Calculated properties

crystal & space group & system & functional & lowest q = 0 optical phonon frequency ν$_{opt}$ (minus sign if imaginary) [1/cm] \\
\hline
Al$_3$InP$_4$ & P$\bar{4}$3m, No. 215 & biaxial ε$_∥$ = -0.5%, (001) plane & GFN1-xTB (tight binding) & 78.09 \\
TaNbO4 & P-421m & - & MACE-MPA-0 (machine-learned potential) & 96.61 \\
ClHNa$_2$ & R$\bar{3}$m, No. 166 & biaxial ε$_∥$ = -1%, (10$\bar{1}$0) plane & PBEsol+D3(BJ) & 150.1 \\
Ti3Al & P63/mmc & +2.4% shear strain between [0001] and [1-100] & GGA-PBEsol & 141.7 \\
LaLuO$_6$Y$_2$ & Pm, No. 6 & - & MACE-MPA-0+D3(BJ) (machine-learned potential) & 76.91 \\
SiSn & P$\bar{3}$m1, No. 164 & - & GGA-PBE & 52.51 \\
C$_3$Nb$_2$Ta & Immm, No. 71 & biaxial ε$_∥$ = +1%, (001) plane & LDA & 139.0 \\
In$_2$N$_5$Sc$_3$ & I4/mmm, No. 139 & -3% biaxial strain parallel to (001), zero out-of-plane strain & GGA-PBEsol & -131.0 \\